hcp Tc (P63/mmc): theory against experiment

### Lattice constant c
| source | value | notes |
|---|---|---|
| DFT-PBE | 4.4 Å | calculated |
| B3LYP | 4.384 Å | calculated |
| DFT-PBEsol | 4.355 Å | calculated |
| DFT-r2SCAN | 4.38 Å | calculated |
| PBE+D3 | 4.368 Å | calculated |
| HSE06+D3 | 4.305 Å | calculated |
| DFT-HSE06 | 4.347 Å | calculated |
| revPBE+D3 | 4.35 Å | calculated |
| HSEsol | 4.322 Å | calculated |
| LAK | 4.44 Å | calculated |
| MS2 | 4.375 Å | calculated |
| PBE0 | 4.342 Å | calculated |
| DFT (LDA) | 4.331 Å | calculated |
| vdW-DF-cx | 4.366 Å | calculated |
| measured | 4.39 Å | hcp, 293 K |
| measured | 4.399 Å | hcp, 293 K |
| measured | 4.398 Å | hexagonal, X-ray diffraction |

### Poisson's ratio
| source | value | notes |
|---|---|---|
| RPBE | 0.305 | calculated |
| r2SCAN+rVV10 | 0.317 | calculated |
| DFT-r2SCAN | 0.319 | calculated |
| DFT-PBEsol | 0.298 | calculated |
| DFT-PBE | 0.298 | calculated |
| DFT-HSE06 | 0.33 | calculated |
| r2SCAN+D3 | 0.316 | calculated |
| vdW-DF3-opt2 | 0.3 | calculated |
| HSE06+D3 | 0.327 | calculated |
| MS2 | 0.317 | calculated |
| r2SCANh | 0.326 | calculated |
| DFT (LDA) | 0.302 | calculated |
| PBE0 | 0.323 | calculated |
| PET-OMAD-S (machine-learned potential) | 0.333 | calculated |
| measured | 0.316 | hcp, polycrystal, 78 K |

### Band gap
| source | value | notes |
|---|---|---|
| DFT-PBE | 0.00 eV | calculated |
| SCAN | 0.00 eV | calculated |
| r2SCAN+rVV10 | 0.00 eV | calculated |
| revPBE | 0.00 eV | calculated |
| vdW-DF-cx | 0.00 eV | calculated |
| DFT (LDA) | 0.00 eV | calculated |
| WC | 0.00 eV | calculated |
| PW91 | 0.00 eV | calculated |
| vdW-DF | 0.00 eV | calculated |
| LAK | 0.00 eV | calculated |
| rev-vdW-DF2 | 0.00 eV | calculated |
| DFT-r2SCAN | 0.00 eV | calculated |
| DFT-PBEsol | 0.00 eV | calculated |
| rSCAN | 0.00 eV | calculated |
| measured | 0 eV | hcp, a metal, no gap |

### Thermal expansion at 300 K
| source | value | notes |
|---|---|---|
| DFT-PBEsol | 7.033 10⁻⁶/K | calculated |
| PET-OMAD-S (machine-learned potential) | 8.31 10⁻⁶/K | calculated |
| measured | 8.06 10⁻⁶/K | hcp |
| measured | 8.1 10⁻⁶/K | 300 K, average over crystal axes |

### Longitudinal speed of sound
| source | value | notes |
|---|---|---|
| PET-OMAD-S (machine-learned potential) | 5.969 km/s | calculated |
| optB86b-vdW | 6.65 km/s | calculated |
| DFT-r2SCAN | 6.57 km/s | calculated |
| revPBE | 6.44 km/s | calculated |
| BEEF-vdW | 6.44 km/s | calculated |
| DFT-PBEsol | 6.784 km/s | calculated |
| DFT-PBE | 6.594 km/s | calculated |
| r2SCAN+D4 | 6.61 km/s | calculated |
| DFT (LDA) | 6.84 km/s | calculated |
| optB88-vdW | 6.54 km/s | calculated |
| r2SCAN+rVV10 | 6.64 km/s | calculated |
| vdW-DF-cx | 6.72 km/s | calculated |
| PBE+D3 | 6.69 km/s | calculated |
| RPBE | 6.41 km/s | calculated |
| measured | 6220 m/s, or 6.22 km/s | hcp, polycrystal, 298 K |